DFT results

crystal	space group	case	method	largest spin moment on one atom [μB]
Cr4PbO8	R-3m	-	DFT-r2SCAN	2.810
MgNiCr4O8	F-43m	+3.6% biaxial strain in the (111) plane	DFT-PBE	2.823
MoMn4SiC	Cmc21	-	DFT-PBE	2.650
intermetallic Y3FeIr5	R-3	-	DFT-PBE	2.850